Formula  Symmetry  Functional  Result
InGeBr₃  R3c  r²SCAN+rVV10  ρ_calc 4.27 g/cc; energy above the lowest-energy combination of other phases 197 meV/atom; energy of cohesion 2.84 eV atom⁻¹
ordered Zr₀.₅Ti₀.₅Se₂  Imma  r²SCAN+rVV10  ρ_calc 5.23 g/cc; energy above the lowest-energy combination of other phases 30 meV/atom; energy of cohesion 5.02 eV atom⁻¹; total density of states (TDOS) at EF 0.03 per eV per atom
ZrV₂H₃  R3̄  r²SCAN  ρ_calc 5.79 g/cc; energy above the lowest-energy combination of other phases 60 meV/atom; energy of cohesion 4.02 eV atom⁻¹; total density of states (TDOS) at EF 0.34 per eV per atom
KBiO₂  C2/c  r²SCAN+rVV10  ρ_calc 6.31 g/cc; energy above the lowest-energy combination of other phases -46 meV/atom; energy of cohesion 3.84 eV atom⁻¹
ScPdAs  P6₃mc  r²SCAN+rVV10  ρ_calc 7.15 g/cc; energy of cohesion 5.05 eV atom⁻¹; total density of states (TDOS) at EF 0.041 per eV per atom
Sc₃SnN  Pm3̄m  r²SCAN  ρ_calc 5.06 g/cc; energy above the lowest-energy combination of other phases -10 meV/atom; energy of cohesion 5.32 eV atom⁻¹; total density of states (TDOS) at EF 0.57 per eV per atom
CaMg₂AsN  P4/mmm  r²SCAN  ρ_calc 3.44 g/cc
TlAs₄O₆(N₃)  P6/mmm  r²SCAN+rVV10  ρ_calc 4.73 g/cc; energy above the lowest-energy combination of other phases 114 meV/atom; energy of cohesion 4.14 eV atom⁻¹